formula & symmetry & case & functional & remark & result \\
\hline
TlCO2H & No. 52 & (001) slab, 5.8 Å thick film & HISS+SOC & - & E_vac − E_VBM 7.61 eV \\
MgGaAlO4 (magnesium gallium aluminum oxide) & No. 12 & neutral aluminum vacancy defect, simulation box of 42 atoms & r²SCAN+D4 & - & net spin magnetic moment per cell 3 μ_B; largest atomic spin magnetic moment 0.684 μ_B \\
YTeO & Cmce & - & HSE06 hybrid DFT & - & density of states N(E) averaged over approximately E_F ± 0.4 eV 0.144 states/eV per atom \\
Ti-Rh-Al compound Ti4Rh5Al & No. 123 & (110) slab, 4.1 Å thick film & DFT (PBEsol) & - & density of states N(E) averaged over approximately E_F ± 0.2 eV 0.859 states/eV per atom \\
KZnP (potassium zinc phosphide) & No. 194 & (11-20) slab, 8.1 Å thick film & PBEsol+D3(BJ) & - & CBM depth below vacuum 2.10 eV \\
Sn3TiS6Se2 & No. 166 & neutral selenium-on-tin antisite defect, 24 atoms per supercell, pure elements as reference & r2SCAN meta-GGA & - & E_f 2.15 eV \\
Mn2Ta2O7 (manganese tantalum oxide) & No. 12 & hafnium at the tantalum position, substituted fraction x = 1/6 & r²SCAN+rVV10 & not the ground state & calculated largest energy gap near the Fermi level 1.898 eV; calculated E_gap (HOMO-LUMO) 0.044 eV \\
Ca-Pd-Sn compound Ca3Pd2Sn3 & No. 12 & - & PET-OMAD-S (machine-learned potential) & without LO-TO splitting & highest Γ-point phonon frequency 219 cm⁻¹ \\